DFT results

4-layer GaS stack with AbbA BaaB AccA CaaC stacking, stacking written from the bottom layer up, anion sites capitalized; HSE06 on r2SCAN+rVV10 geometries (remark: not checked against measurements); share of the conduction band minimum on layer 1 from the bottom: 14 %; share of the conduction band minimum on layer 2 from the bottom: 35 %; share of the conduction band minimum on layer 3 from the bottom: 35 %; share of the conduction band minimum on layer 4 from the bottom: 16 %